Computed values

| compound | space group | case | method | remark | result |
|---|---|---|---|---|---|
| Ti2CSi MAX phase | - | +1.5% biaxial strain in the (0001) plane, other dimensions held | HISS | without LO-TO splitting | top zone-centre optical mode 644 1/cm |
| C1 Hf1 N1 Ti1 | R3m | at 7.5 GPa | HSE | without LO-TO splitting | top zone-centre optical mode 723 1/cm |
| Ta1 W5 | Cmmm | -1.2% uniaxial strain along [001] | SevenNet-l3i5 (machine-learned potential) | - | volume 16.3 Å^3/atom |
| MgPb2SnSe4 | C2/m | at 1 GPa | GGA-PBEsol | - | volume 25.5 Å^3/atom |
| Cd1 Se2 Sn2 Te1 | P3m1 | - | MS2 | - | density of states N(E) averaged over approximately EF ± 0.2 eV 0.033 states/eV per atom |
| TiPtAuLi | I-4m2 | - | HSE | - | formation energy -0.63 eV per atom |
| Cu2 Se3 Si1 | Imm2 | at 1 GPa | HSEsol | - | volume 20.0 Å^3/atom |
| ordered Ge0.5Si3.5C | R3m | - | GFN1-xTB (tight binding) | - | density of states N(E) averaged over approximately EF ± 0.2 eV 0.065 states/eV per atom |
| WP2 | C2/m | +3.6% shear strain between [100] and [010] | LDA | - | density of states N(E) averaged over approximately EF ± 0.2 eV 0.287 states/eV per atom |
| Al1 N2 Nb1 | I41/amd | - | PBEsol+DMFT | - | highest long-lived on-site d-electron moment in the paramagnetic (PM) phase 0.109 Bohr magnetons; instantaneous d-shell moment (maximum over sites) 1.606 Bohr magnetons; mass enhancement m*/m 1.122 |
| Ca2 Sb2 Sr1 | P-3m1 | - | r²SCAN | - | volume 36.7 Å^3/atom |
| Cu1 Ni1 Zr4 | I422 | - | mBEEF | - | density of states N(E) averaged over approximately EF ± 0.2 eV 1.021 states/eV per atom |
| Mo5 V3 | P4/mmm | -0.5% biaxial strain in the (001) plane | r²SCAN | - | volume 14.5 Å^3/atom |
| Ga4BAs5 | I-4m2 | -2% uniaxial strain along [100] | GGA-PBEsol | - | volume 20.4 Å^3/atom |
| Ag2 Si1 Te4 Zn1 | I-42m | - | r²SCAN | without LO-TO splitting | top zone-centre optical mode 343 1/cm |
| ordered KBaAs0.75P0.25 | P-43m | - | GGA-PBEsol | - | volume 37.5 Å^3/atom |
| Ge4 Si3 Zr1 | R3m | - | LDA | doubtful: the gap is so narrow that the bands may be crossed or inverted | theoretical band gap 0.11 eV |
| C2 Cu1 Na1 | P4/mmm | - | GGA-PBEsol | - | formation energy 0.43 eV per atom |
| ordered MoS0.5SeTe0.5 | Pm | +1% biaxial strain in the (001) plane | SevenNet-l3i5+D3(BJ) (machine-learned potential) | without LO-TO splitting | top zone-centre optical mode 365 1/cm |
| Bi1 Br4 Sb3 Te4 | Cm | - | HSE06+D3(BJ) | - | volume 32.4 Å^3/atom |
| ordered Mg0.25Cd0.25Zn0.5S | P-42m | +2% biaxial strain in the (001) plane | PET-OMAD-S (machine-learned potential) | - | volume 21.6 Å^3/atom |
| Nb2 Pd1 S4 Se2 | C2/m | +0.5% uniaxial strain along [010] | r²SCAN+D3(BJ) | without LO-TO splitting | top zone-centre optical mode 380 1/cm |
| ZrMn2O6 | P-31m | on the lattice of TiMn2O6 | mTASK | - | theoretical band gap 2.06 eV |
| Au2 Ba1 O4 | I41/a | +2.4% uniaxial strain along [001], other dimensions held | r²SCAN | - | strain-induced change in total energy 6.402 meV atom⁻¹; σ (uniaxial, tension positive) 5.420 GPa |